Calculated properties

We ran binary-encounter-Bethe (BEB) theory on G0W0 levels//ωB97X-D3(BJ) on gaseous Ba(OH) (name: hydroxobarium) (remark: not checked against measurements; too low, as an outer core shell is left out) and found that its E(σ_max) for electron-impact ionization is 36 eV.
When interstitial Zn in InAlP2 [P-4m2] is calculated with r²SCAN with HSE06 band edges (remark: a lower state may be missing; a further charge may be stable), the highest stable charge q is 2 e and the lowest stable charge state q is 0.00 e.
When Y migration by the vacancy mechanism in MoN [Pnma] (on Mo's site, paired with a vacancy of Mo, axes b < c < a, rich limits set by the pure elements or spontaneous vacancies, ignoring other compounds) is calculated with r2SCAN meta-GGA (remark: this method missed its lab check; the perfect host can distort, which makes this less sure; a structure wasn't relaxed in its final electronic state; diffusion in real samples may be far faster), the Q with thermal equilibrium vacancies (Mo-rich limit) is 3.42 eV and the Q with thermal equilibrium vacancies (N-rich limit) is 2.39 eV.
We ran PBEsol ΔSCF on r²SCAN+rVV10 geometries on a C atom (in C13H17HfO; bonded to H, 2 C and Hf; one of 8 alike) of reacted Hf(MeCp)2Me(OMe) (split into C13H17HfO (on O) and CH3 (on Ru)) on Ru(0001) slab with an ordered (2×2) overlayer of O adatoms in threefold hcp positions (¼ monolayer) (coverage 0.57 × 10¹⁴ cm⁻²) (remark: its lab check passed, but had no case like this; other products may be lower; a charge-transfer final state, so the main line may lie higher) and found that its C 1s BE (vs. EF, one-point calibration to experiment) is 284.60 eV.
We ran RPBE ΔSCF on r²SCAN+rVV10 geometries on a C atom (in C2H5; bonded to 3 H and C) of the adsorbed product of the step ZnEt2 → ZnEt* + Et* on pristine platinum (111) substrate (coverage 0.94 × 10¹⁴ cm⁻²) (remark: not checked against measurements; the program warned about the relaxation's electronic state; the product may have lower forms) and found that its C 1s CLS (reference: C bonded to 3 H and C in gas-phase Et2Zn, work function φ of the adsorbate-free surface added) is -1.22 eV.
When the ligand transfer F* + AlCl(CH3)2 → CH3* + AlFCl(CH3), which hands CH3 to a top Ga atom (originally bonded to 3 F and 2 O; already with 1 CH3 in place of as many F) on fluorinated β-Ga2O3(010), with 11.6 F per nm² (1.37 nm² cell) is calculated with HSE06-D3(BJ)//r²SCAN+rVV10 (remark: not checked against measurements; the ligand ends on another atom; the surface is metastable, as it has a lower form), the energy change from the most tightly bound state found to the separated products is 2.01 eV.
We ran PBEsol ΔSCF on r²SCAN+rVV10 geometries on a Cl atom (in ClH2Si; bonded to Si) of reacted SiH2Cl2 (split into ClFH2Si (with F from the slab, with no bond to the surface) and Cl (on Al)) on AlN(10-10), with one F on each top Al and one H on each top N (coverage 1.08 × 10¹⁴ cm⁻²) (remark: its lab check passed, but had no case like this; other products may be lower) and found that its Cl 2p3/2 binding energy (referenced to the vacuum level of the adsorbate-free surface, calibrated to one measured line) is 206.22 eV.
When fluorine replacing O at the (101) twin boundary in monoclinic HfO₂ (substitutional on O, 1.5 Å off the boundary plane, supercell charge +1, area per solute 0.82 nm²) is calculated with r2SCAN meta-GGA (remark: not checked against measurements; no finite-size charge correction), the energy of the segregated solute minus that of the solute on a substitutional site in bulk HfO₂ is -0.07 eV.
We ran r²SCAN+rVV10 on non-polar orthorhombic (Pbcn) Hf0.5Zr0.5O2 with Ge on 3.12% of the cation sites and Ce on 3.12% of the cation sites (stress-free, one quasi-random Hf15Zr15GeCeO64 cell) and found that its cell volume normalised by the number of cation sites is 36.44 Å³.
We ran transition-state theory with Eckart tunneling on PBE0-D3(BJ)//ωB97X-D3(BJ) on the protonolysis reaction Si(CH₃)₄(g) + N₂H₄(g) → Si(CH₃)₃(NHNH₂)(g) + CH₄(g) (remark: the same calculation in ωB97M-V missed its lab check on rates) and found that its log10 rate constant (cm3 molecule-1 s-1, 100 °C, high-P limit) is -42.0, its log10 rate constant (cm3 molecule-1 s-1, 200 °C, high-P limit) is -36.0, its log10 rate constant (cm3 molecule-1 s-1, 300 °C, high-P limit) is -32.1 and its log10 rate constant (cm3 molecule-1 s-1, 400 °C, high-P limit) is -29.3.
We ran TASK on interstitial oxygen close to the interface of m-HfO₂(001) with amorphous SiO₂ (2.3 Å into the monoclinic HfO2 from interface 2, bonded to 3 Hf at charge 0, bonded to 3 Hf at charge -2) (remark: one site in one model; shallow levels aren't counted; the defect moves or rebonds away from this site; its depth differs with its charge) and found that its lowest-formation-energy charge state at the VBM of monoclinic HfO₂ is 0.00 e and its lowest-energy charge state with EF at the CBM of monoclinic HfO₂ is -2 e.
When an O atom (bonded to 1 In and 2 Ga; 3.10 Å from the defect) at an O vacancy holding one H (charge +1; as H on metal; the missing O was bonded to 3 In and 1 Ga; nearest metals In at 2.5 Å, In at 2.5 Å, In at 2.7 Å, Ga at 2.7 Å and In at 3.0 Å) in amorphous In-Ga-O with In:Ga = 1:1 is calculated with HSE06 on r²SCAN geometries (remark: such values missed their lab check; a learned potential made the glass; includes a lasting rearrangement of the glass), the electric quadrupole coupling constant C_Q of the O-17 nucleus is 5.35 MHz.
We ran HISS on V_O + F near the interface of a-Al₂O₃ on a-SiO₂ (at a depth of 0.5 Å in amorphous Al₂O₃ from interface 2) (remark: one site in one model; the same calculation in HSE06 missed its lab check) and found that its (+1/-1) charge transition level above the a-Al₂O₃ VBM is 5.42 eV.
We ran PBEsol (partly with r²SCAN force constants) + T-matrix on a Be dopant on an Al site in alpha-Al₂O₃ (charge state +3, Be relaxed off-center) (remark: not checked against measurements; the defect's scattering is probably a little low; a charged defect's resonance can depend on the cell's size) and found that its lowest phonon scattering resonance frequency (sharp or broad) from phase-shift analysis is 4.4 THz.
When a Zr atom (bonded to 7 O at 2.05 to 2.34 Å; 3.5 Å from the defect's centre; 3.2 Å into the monoclinic ZrO2(010) from the electrode's outer plane) at Y on Zr's site (2.9 Å into the monoclinic ZrO2(010) from the electrode's outer plane) in a stack of monoclinic ZrO2(010) between TiN(001) electrodes with 5.5 more O per nm² is calculated with r²SCAN ΔSCF (remark: atoms' shifts narrowly missed their lab check; one small model of the interface; without the defect, a final state screened by an electron from the metal, up to 1 eV under the poorly screened one; a final state screened by an electron from the metal, up to 1 eV under the poorly screened one), the Zr 3d core-level shift (CLS) referenced to the same atom in the defect-free cell is -0.03 eV.
When the reaction of HCl with Sc(OH)₂(H₂O)–OSc(OH)₂(H₂O) (model compound for Sc₂O₃) that cleaves the Sc–O linkage in aqueous solution (explicit solvation by 3 extra waters, 1 molar etchant in preassociated form, bond from metal to entering group formed first) is calculated with r²SCAN-D4/SMD//B3LYP-D4 (remark: this method missed its lab check; includes the metal's uptake of water; the metal may hold too few waters; forms with a further bridge, which can be much lower, were left out), the G_rel of the reactant complex (RC) at 25 °C, with the infinitely separated reactants set to zero is -115.7 kJ/mol, the Gibbs energy with respect to the infinitely separated reactants of the intermediate with the bond intact and a new group other than water coordinated to the metal at 25 °C is -123.4 kJ/mol, the ΔG‡(TS2) with respect to the separated reactants for Sc–O bond scission at 25 °C is -83.9 kJ/mol and the relative free energy of the product complex (PC) at 25 °C, with the sum of the isolated reactants set to zero is -92.5 kJ/mol.
When interstitial oxygen near the interface between amorphous HfO₂ and the underlying amorphous In₂O₃ (z = 6.9 Å into a-In₂O₃ (z = 0 at interface 1), nearest bonded atoms 2 O at q = +2 and 4 In at q = -2) is calculated with HSE06 hybrid DFT (remark: one site in one model; shallow levels aren't counted; its depth differs with its charge), the most stable defect charge state with the Fermi energy at the amorphous In₂O₃ valence-band edge is 2 e and the equilibrium charge state at EF = EC in a-In₂O₃ is -2 e.
We ran PBEsol on r²SCAN geometries on Ti on Si's site (2.6 Å into the amorphous SiO2 from the electrode's outer plane; nearest its centre are Ti at 0.0 Å, O at 1.8 Å and O at 1.8 Å) in a stack of amorphous SiO2 between Ru(0001) electrodes with 1.1 more O per nm² (remark: atoms' shifts narrowly missed their lab check; one small model of the interface) and found that its defect-induced initial-state Ru 3d core-level shift for one atom 3.2 Å from the defect center is -0.01 eV, its defect-induced initial-state Si 2p core-level shift for one atom 3.2 Å from the defect center is -0.38 eV, its defect-induced initial-state Si 2p core-level shift for one atom 3.3 Å from the defect center is -0.36 eV, its defect-induced initial-state O 1s core-level shift for one atom 3.5 Å from the defect center is -0.15 eV, its defect-induced initial-state O 1s core-level shift for one atom 3.9 Å from the defect center is -0.15 eV and its defect-induced initial-state Ru 3d core-level shift for one atom 4.0 Å from the defect center is -0.01 eV.
When a free-standing 3.95 nm thick (111) film of Rh [No. 225] (number of atomic layers N = 18) is calculated with RPBE on rescaled r²SCAN geometries (remark: not checked against measurements), the E − E_bulk per atom at 0 K is 0.079 eV atom⁻¹ and the (E − E_bulk)/A at 0 K (A the nominal surface area) is 1.78 J/m².
When a Ga atom (bonded to 4 O; 3.62 Å from the defect) at an O vacancy holding one H (charge -1; as H on metal; the missing O was bonded to 3 In and 1 Zn; nearest metals In at 1.7 Å, Zn at 1.7 Å, In at 2.1 Å, In at 2.5 Å and Ga at 3.6 Å) in amorphous form of InGaZnO₄ is calculated with r2SCAN meta-GGA (remark: not checked against measurements; a learned potential made the glass; it may ionize in a larger cell; metals trap two of the electrons, and in HSE06 such forms are almost never as stable as charge +1; without the cell's charged background, about 0.2 eV higher per unit of positive charge; with the core hole its sign may differ), the Ga 1s BE shift (initial state only) vs. mean Ga BE of the defect-free film is -0.07 eV and the initial-state ΔBE(Ga 1s) vs. the same atom without the defect is 0.03 eV.
When MgZnO2 (Pmc21) with W on 6.25% of the Zn sites (1.3×10²¹ cm⁻³) (ordered alloy, periodic array of neutral dopants, at the undoped r2SCAN lattice, site symmetry 1, no spin-orbit coupling) is calculated with TASK on r²SCAN geometries (remark: not checked against measurements), the computed Eg (undoped host) is 3.779 eV.
We ran HSE06 hybrid DFT on a Sc dopant on a Hf site complexed with the O vacancy in HfO₄Zr [No. 7] (at an O site coordinated by 2 Hf and 2 Zr (mean distance 2.19 Å), magnetic moment 1 μB in charge state -2 and 0 μB in charge state -3, metastable configuration in charge state -3) (remark: the pair isn't bound at some charges; the host itself traps this carrier about as well) and found that its triple acceptor level (2−/3−) above Ev is 5.53 eV and its triple acceptor level (2−/3−) below Ec is 0.08 eV.
We ran HSE06-D3(BJ) on the band of the Si-O stretch of OH bonded to Si (mixed with the motion of the slab's own bonds; one mode per cell) at the reacting site before the step O-HfBr3* + H2S → O-HfBr2(SH)* + HBr (earlier: HfBr4 binds at O-H and loses Br as HBr) on α-cristobalite SiO₂(101) with a single-silanol density of 4.9 nm⁻² (cell area 1.6 nm²) (remark: such values missed their lab check in r2SCAN+rVV10) and found that its harmonic frequency ω is 976 1/cm.
When the reaction of H₃PO₄ with Sn(OH)₃–OSn(OH)₃ (model compound for SnO₂) that cleaves the Sn–O linkage in aqueous solution (+1 explicit H₂O, etchant 1 mol/L, metal coordinates the incoming group first) is calculated with LC-ωPBE-D3(BJ)/SMD//B3LYP-D4 (remark: this method missed its lab check; the change with temperature is unreliable; rough, as its top isn't a saddle; the metal has fewer neighbors than in many solids, so may react far more easily than its film; the metal may hold too few waters; ωB97M-V's barriers on metals are below measured ones; forms with a further bridge, which can be much lower, were left out), the log10 k (Eyring, per bond, k in s⁻¹, 80 °C, 1 M etchant) is 6.2 and the log10 k (Eyring, per bond, k in s⁻¹, 160 °C, 1 M etchant) is 7.5.
We ran DD-PBE0 on HSE06 geometries on a F dopant on a C site complexed with a vanadium dopant on a Si site in 4H-CSi (4H polytype, charge +1, spin 3/2, on the hexagonal site of C and the quasi-cubic site of Si, about C1 symmetry, nucleus: Si with 4 C at 1.86 to 1.89 Å, 3.12 Å from the atom with the most spin) (remark: this charge is never the stable one; a state with opposed spins is lower; the ground state is unsure) and found that its net spin within the atom's Voronoi cell is 0.018 electrons.
When a N dopant on an O site complexed with a Sr dopant on a La site in hexagonal La₂O₃ (charge +3, spin 1/2, on the O site with 4 La at a mean 2.39 Å, about C1 symmetry, nucleus: O with 6 La at 2.60 to 2.80 Å, 3.23 Å from the atom with the most spin) is calculated with r²SCAN on HSE06 geometries (remark: the sign means little, as η is near 1), the CQ(¹⁷O) is 0.66 MHz.
When a C atom (in C12H29N3Ta; bonded to 3 H and C; one of 7 alike) of the adsorbed product of the step O-H* + Ta(NtBu)(NEt2)3 → O-Ta(NtBu)(NEt2)2* + HNEt2 on hydroxylated monoclinic ZrO2(001), with 7.5 bridging OH per nm² (coverage 0.93 per nm²) is calculated with PBEsol ΔSCF on r²SCAN+rVV10 geometries (remark: its lab check passed, but had no case like this; the product may have lower forms), the C 1s binding energy (referenced to the vacuum level of the adsorbate-free surface, calibrated to one measured line) is 289.40 eV.
When a 4-atom Re cluster on bare cubic TaN(100), distorted (lowest form found, unreacted with the surface) is calculated with RPBE (remark: the same calculation in r2SCAN+rVV10 missed its lab check; rests on an intact structure that is metastable against reacting with the surface; a soft, vacancy-free slab, unlike the real crystal), the binding energy per atom relative to isolated adatoms (positive = bound) is 1.30 eV, the single-atom removal energy, referenced to an isolated adatom on the surface is 2.15 eV, the excess energy per atom relative to the bulk metal is 2.24 eV, the cluster binding energy per atom with respect to atoms in vacuum (> 0 if bound) is 4.81 eV and the energy cost of dividing into two surface-bound clusters with 2 and 2 atoms is 2.45 eV.
We ran HSE06-D3(BJ)//r²SCAN+rVV10 on the reaction Zr* + 4 F* + 2 Ga(NMe2)3(g) → Zr vacancy + ZrF2(NMe2)2(g) + 2 GaF(NMe2)2(g) at a top Zr atom (originally bonded to 6 F) on ZrF₄ in amorphous form (1.39 nm² surface cell) (remark: r2SCAN+rVV10 missed its lab check on which materials etch; one site of one small amorphous model) and found that its overall reaction energy per removed atom is 3.55 eV.
When cleavage on the (100) plane of TeZn [No. 216] (cleaved between atomic layers 1.53 Å apart, one surface Zn-terminated and the other Te-terminated) is calculated with r2SCAN meta-GGA (remark: not checked against measurements; the clean faces are a reconstruction, which may need heat to form; may depend on the slab's thickness), the relaxed cleavage energy (sum over both faces, 1×1 cell) is 2.46 J/m².
We ran r²SCAN+rVV10 on a bilayer of ZrSSe (Se-Zr-S from the bottom) on HfSe2 with its upper layer shifted 7/12 of the cell's long diagonal from AbC CbA stacking (sites lettered from the bottom, anions in capitals, strained to a common lattice, AbC AcB is at 1/3) (remark: not checked against measurements) and found that its stacking energy with respect to AbC AcB is 7.08 meV per unit cell, its vertical distance between the nearest atomic planes of adjacent layers is 3.233 angstrom and its potential step ΔV (upper minus lower vacuum) is -0.6 mV.
When gaseous Si(CH2Ph)(OMe)3 (name: (benzyl)trimethoxysilane) is calculated with binary-encounter-Bethe (BEB) theory on G0W0 levels//ωB97X-D3(BJ) (remark: not checked against measurements), the total electron ionization cross section at 10 eV is 0.399 Å², the total electron ionization cross section at 12 eV is 1.46 Å², the total electron ionization cross section at 15 eV is 4.66 Å², the total electron ionization cross section at 20 eV is 11.8 Å², the total electron ionization cross section at 30 eV is 22.6 Å² and the total electron ionization cross section at 50 eV is 31.8 Å².